Ga4As3N (space group Pm-3m) by GFN1-xTB (tight binding) => cell volume per atom 17.4 Å^3/atom
PdPtAgZn (space group I4/mmm) by AM05 => cell volume per atom 14.7 Å^3/atom
Ga6In2N (space group Fm-3m) by PBEsol => D_calc 6.570 g cm⁻³, ⟨dNN⟩ 2.377 Å, a-axis length 8.747 Å, average first-shell bond length around the Ga site 2.172 Å
Zr4CoPt3Ge4 (space group Pm) by r2SCAN => formation energy per atom -0.97 eV atom⁻¹
SeF6 (space group Im-3m), at p = 6 GPa by MN15-L (remark: doubtful) => directionally averaged hole effective mass (harmonic mean) 4.475 m_e
Mo2Co3Al (space group P4/mmm) by PBEsol => cell volume per atom 12.1 Å^3/atom
Al4PBiSb2 (space group I-42m) by r2SCAN => directionally averaged hole effective mass (harmonic mean) 0.192 m_e
Ca2ScAgTe4 (space group P2/m) by PBEsol => formation energy per atom -1.13 eV atom⁻¹
V2Co4PtGeSi4 (space group I4mm) by MS1 (remark: doubtful: it includes the strain energy of another functional's geometry) => formation energy per atom -0.40 eV atom⁻¹
Li2Si3O7 (space group Pbcm), -1.6% uniaxial strain along [100] by r2SCAN+rVV10 => calculated bandgap 5.96 eV
V2WFe2 (space group R-3m) by PBEsol => polycrystalline transverse sound velocity 3.253 km/s, Debye temperature ΘD from the average sound velocity 466.4 K
ordered WS1.5Te0.5, 2D sheet by LDA (remark: doubtful) => CBM effective mass 0.48 m_e
ZnSi5 (space group Cmmm) by PBEsol => formation energy per atom 0.38 eV atom⁻¹
Pt4PdCo7 (space group P-1) by BEEF-vdW => density of states N(E) averaged over approximately EF ± 0.4 eV 1.093 states/eV per atom, spin polarization ratio near the Fermi energy -63.95 %, max. atomic spin moment ms 1.806 μ_B
In2S2Se (space group I4_1md) by PET-OMat-S (machine-learned potential) => B0 17 GPa
Cd3AsCl2Br (space group Pm) by PBEsol => directionally averaged hole effective mass (harmonic mean) 0.222 m_e
K2MoOCl5 (space group I4mm) by ωB97X => calculated bandgap 7.83 eV
PdGe3P4 (space group I-42m) by optB86b-vdW => density of states N(E) averaged over approximately EF ± 0.2 eV 0.061 states/eV per atom
KNiO6I (space group P312) by PBEsol => calculated minimum direct energy gap 1.304 eV
CsCl-type CoSi (space group Pm-3m), uniaxial strain ∥ [001]: +1.6%, transverse dimensions constant by PBEsol+DMFT => largest long-lived d-shell local moment in the paramagnetic state 0.274 μ_B, max. d-shell μ_inst 1.321 μ_B, QP mass enhancement 1.478
BeHg4Se3S2 (space group Imm2), at p = 2 GPa by PET-OMat-S (machine-learned potential) => cell volume per atom 25.2 Å^3/atom
PuGa (space group Cmmm) by r2SCAN-L => density of states N(E) averaged over approximately EF ± 0.4 eV 1.860 states/eV per atom, spin polarization ratio near the Fermi energy 72.81 %, max. atomic spin moment ms 5.369 μ_B
TaW6Cu (space group P4/mmm) by PBEsol => wavenumber of the lowest-lying optical phonon at the Brillouin zone centre (negative if imaginary) 88.09 1/cm
CrNi6Sb (space group P4/mmm) by MVS => density of states N(E) averaged over approximately EF ± 0.2 eV 1.136 states/eV per atom, spin polarization ratio near the Fermi energy 50.70 %, max. atomic spin moment ms 2.896 μ_B
WTe3 (space group Cmcm) by rVV10 => cell volume per atom 27.0 Å^3/atom
NaLi2AcP2 (space group P-3m1) by PBEsol (remark: without LO-TO splitting) => ω_max(Γ) 379 1/cm
Al3S2 (space group R-3m) by BEEF-vdW => formation energy per atom -0.37 eV atom⁻¹
LaNiO2 (space group P4/mmm), at p = 10 GPa by PBEsol+U => magnetization M 0.23 μB/atom
Au3InSb2 (space group Cmcm) by WC => density of states N(E) averaged over approximately EF ± 0.4 eV 0.378 states/eV per atom
ZrPd3Te2Se6 (space group P1) by PET-OMAD-S (machine-learned potential) => cell volume per atom 21.7 Å^3/atom
TbPdAl5 (space group P4/mmm) by PBEsol => wavenumber of the lowest-lying optical phonon at the Brillouin zone centre (negative if imaginary) 128.7 1/cm
Hf2FeIr3 (space group Cmmm) by PBEsol => magnetization M 0.35 μB/atom